Computed values

BAs (F-43m), interstitial Be at the B core of the 30° Shockley partial, Burgers vector 1/6⟨112⟩, line along ⟨110⟩, glide plane (111), core structure: glide set, with its core atoms paired along the line, one defect per 13.5 Å of line by r2SCAN meta-GGA → d_NN(Be) at the dislocation core, q = 0 2.15 Å, q_Löwdin(Be) at the dislocation core, defect charge q = 0 1.38 e, lowest-energy site to core center distance (q = 0) 3.0 Å, excess Voronoi cell volume in the defect-free core at its preferred segregation site (charge state 0) 3.0 %
AlSb (aluminium antimonide) (F4̄3m, No. 216), Al-site Be in the core of the 30° Al-core Shockley partial, Burgers vector 1/6⟨112⟩, line along ⟨110⟩, glide plane (111), core structure: glide set, with its core atoms paired along the line, one defect per 17.5 Å of line by r2SCAN meta-GGA → d_NN(Be), bulk, q = -1 2.50 Å, Löwdin charge of Be in the bulk, charge state -1 1.30 e